DFT results

crystal, space group, case, method, result, measured
Rb₂LaBiS₄, P2/m, -, hybrid DFT (HSE06), lattice constant a 7.321 Å; lattice constant b 4.234 Å; lattice constant c 8.055 Å; density 4.516 g/cm³; mean distance to the nearest neighbour 2.988 Å; β of the conventional cell 107.6 °, -
Fe₄Co₄SiGe₃, Pm, -, DFT-PBEsol, lattice constant a 4.907 Å; lattice constant b 3.816 Å; lattice constant c 7.188 Å; density 8.701 g/cm³; mean distance to the nearest neighbour 2.365 Å, -
Sr₂Ca₂AsBiO, I4mm, -3% biaxial strain in the (110) plane, DFT (r2SCAN), lattice constant a 4.683 Å; lattice constant c 16.35 Å; density 5.150 g/cm³; mean distance to the nearest neighbour 2.709 Å; shortest distance from Sr to its first shell of neighbours 2.554 Å; longest distance from Sr to its first shell of neighbours 3.444 Å, -
Y5Ge2O12, C2/m, -, DFT (r2SCAN), lattice constant a 12.24 Å; lattice constant b 5.731 Å; lattice constant c 7.203 Å; density 5.376 g/cm³; mean distance to the nearest neighbour 2.078 Å; β of the conventional cell 107.1 °, -
Pt₃SSe₅, P31m, +1.5% uniaxial strain along [11-20], r²SCAN+D3(BJ), lattice constant a 6.412 Å; lattice constant c 5.160 Å; density 9.066 g/cm³; mean distance to the nearest neighbour 2.468 Å; shortest distance from S to its first shell of neighbours 2.414 Å; longest distance from S to its first shell of neighbours 2.427 Å, -
Al2TaC2, Immm, at 1.5 GPa, DFT (r2SCAN), lattice constant a 3.085 Å; lattice constant b 4.010 Å; lattice constant c 9.507 Å; density 7.311 g/cm³; mean distance to the nearest neighbour 2.052 Å; shortest distance from Ta to its first shell of neighbours 2.179 Å, -
Fe₃CoPtNi₇, Pmmm, -0.5% biaxial strain in the (001) plane, DFT-PBEsol, lattice constant a 3.512 Å; lattice constant b 3.554 Å; lattice constant c 10.60 Å; density 10.45 g/cm³; mean distance to the nearest neighbour 2.465 Å; shortest distance from Fe to its first shell of neighbours 2.456 Å, -
ZnIn₂Se₄, R3m, +3% biaxial strain in the (0001) plane, HSE06+D3, lattice constant a 4.165 Å; lattice constant c 37.94 Å; density 5.339 g/cm³; mean distance to the nearest neighbour 2.584 Å; shortest distance from Se to its first shell of neighbours 2.467 Å; longest distance from Se to its first shell of neighbours 2.858 Å, "unstrained ZnIn2Se4 (defect chalcopyrite, I-4): density = 5.44 g/cm³"